{"formula": "MnF3", "sg": "C2/c", "xc": "r2SCAN+U", "theoretical band gap Eg [eV]": 0.73}
{"formula": "MgAg2GeSe4", "sg": "No. 82", "xc": "first-order quasi-harmonic phonons in HSE06 (with r2SCAN's k-mesh correction)", "highest linear CTE in any direction at 300 K from HSE06 [×10⁻⁶ K⁻¹]": 14.9}
{"formula": "MgCu2GeTe4", "sg": "No. 121", "case": "temperature: 300, bands: hse06, doping: 19", "xc": "Boltzmann transport with scattering in proportion to the density of states (r2SCAN's bands fitted to HSE06's, with spin-orbit coupling)", "thermopower at n = 10¹⁹ cm⁻³ and T = 300 K with a scattering rate proportional to the density of states [μV/K]": -182, "thermopower at 300 K for 10¹⁹ cm⁻³ hole doping with a scattering rate proportional to the density of states [μV/K]": 199}
{"formula": "ZnSb4O9", "sg": "No. 13", "case": "temperature: 300", "xc": "DFT-HSE06", "lattice thermal conductivity along the most conductive direction at 300 K from the Boltzmann transport equation with HSE06 [W/(m K)]": 4.44, "HSE06-BTE average κ_lat at 300 K with no isotope scattering [W/(m K)]": 3.46, "Γ_4ph/Γ_total of heat-carrying modes (300 K, BTE, HSE06) [%]": 8.2, "HSE06 BTE mean free path Λ50 at 50% thermal conductivity accumulation at 300 K [nm]": 47.9, "aa component of the lattice thermal conductivity tensor at 300 K (phonon Boltzmann equation, DFT-HSE06) [W/(m K)]": 2.97, "lattice contribution to the thermal conductivity along b at 300 K (Boltzmann transport, HSE06 hybrid functional) [W/(m K)]": 3.24}